TbPtGe2 (103) [Immm] by DFT-r2SCAN -> surface energy 1.06 J/m2
HfTa3Ga2 [Fmm2] by DFT-r2SCAN -> density 13.77 g/cm³, energy above competing phases 21 meV/atom, cohesive energy 6.34 eV/atom, states at Fermi level 0.51 per eV per atom
CaGe4O9 [C2] by DFT-HSE06 -> calculated least direct gap 4.32 eV
half-Heusler ZrPdSn by r2SCAN+rVV10 -> shear modulus 63 GPa, Young's modulus 164 GPa
MoPt [Pmma] by DFT-r2SCAN -> energy given off on taking up solid S 1.35 eV per S atom, mass that the first step takes up as S 11.0 %
LiFeOF2 [C2/c] by r2SCAN+U -> calculated least direct gap 2.74 eV
SrSc2O [R-3m] by DFT-r2SCAN -> shear modulus 23 GPa, Young's modulus 61 GPa
YMn4B4 [P2/c] by DFT-r2SCAN -> formation energy -0.37 eV/atom